Computed values

According to LAK, Ge-site In (site 1 of 3) in La2Ni3AlGe4 in C222 (sublattice concentration 1/12) (remark: doubtful: it includes the strain energy of another functional's geometry) has a substitution energy of 0.72 eV.
According to SCAN+rVV10, the (110) surface of WAgCu in I4mm (13.5 Å film) has a density of states within about 0.2 eV of the Fermi level of 0.616 states/eV per atom.
At the r2SCAN+D3(BJ)+SOC level, Sc substituting for Cu in PtCu3 in Pm-3m (1 in 24) shows a density of states within about 0.4 eV of the Fermi level of 0.339 states/eV per atom.
At the BEEF-vdW level, Ba4CaAl5Sn in P-6m2 shows a density of states within about 0.4 eV of the Fermi level of 0.408 states/eV per atom.
At the DFT (PBEsol) level, the (001) face of inverse trirutile WV2O6 (slab thickness = 4.3 Å) shows a mean distance to the nearest neighbour of 1.874 Å, a distance between the film's outermost nuclei of 2.678 Å and a shortest distance between two atoms of 1.861 Å.
At the hybrid DFT (HSE06) level, the (11-20) face of BaPdGe2 in R-3m (slab thickness = 12.8 Å) (remark: doubtful: it includes the strain energy of another functional's geometry) shows a surface energy of 0.69 J/m².
According to DFT-LDA, the (110) face of V2Al3 in P4/m (slab thickness = 8.5 Å) has a work function of 3.93 eV.
According to hybrid DFT (HSE06), the (001) surface of Sr2Au in Pnnm (9.0 Å film) has a theoretical band gap of 0.00 eV.
At the r2SCAN-L level, a neutral Ca self-interstitial in Ca3Mg4La in P4/mmm (32-site supercell) shows a density of states within about 0.4 eV of the Fermi level of 0.850 states/eV per atom.
According to MACE-MPA-0 (machine-learned potential), B-site Cl in Nb3Ru5B2 in P4/mbm (sublattice concentration 1/8) has a substitution energy of 4.15 eV.
At the DFT (PBEsol) level, the (10-10) surface of Hf2TlC in P63/mmc (8.6 Å film) shows a surface energy of 2.46 J/m².
According to DFT (r2SCAN), the (001) face of BaHfSe3 in Cmcm (slab thickness = 5.2 Å) has an ionization energy of 4.90 eV.
According to r2SCAN+rVV10, Al-site Ge in HfZrInAl in P4mm (sublattice concentration 1/8) has a density of states within about 0.4 eV of the Fermi level of 0.600 states/eV per atom.
According to DFT (r2SCAN), La2PtPdAs2 in P-6m2 has a volume of 22.5 Å³ per atom.
According to DFT (PBEsol), MgYCu in C2/m has a density of states within about 0.4 eV of the Fermi level of 0.735 states/eV per atom.
According to rev-vdW-DF2, the (110) surface of Rh5Zn4Si in P4/mmm (4.2 Å film) has a work function of 4.98 eV.